1. AlN (aluminum nitride), C–vacancy defect pair (C_{N}–V_{N}), charge -1, spin 1/2, about Cs symmetry, nucleus: N with 4 Al at 1.87 to 1.90 Å, 1.9 Å from the atom with the most spin, mean of 2 alike: HSE06 atomic p spin population ρ_p (PAW sphere) 0.018 electrons
2. beta-Ga2O3 [C2/m], Al on Ga's site next to interstitial O, charge +1, spin 1/2, on the Ga site with 6 O at a mean 2.00 Å, about C1 symmetry, nucleus: O with 3 Ga at 1.79 to 1.92 Å, 3.55 Å from the atom with the most spin: r²SCAN on HSE06 geometries (remark: in a test radical the isotropic part was over 25% off the all-electron value) a_iso(¹⁷O) -3.08 MHz, axial component of the ¹⁷O hyperfine tensor, (A∥ − A_iso)/2 -3.43 MHz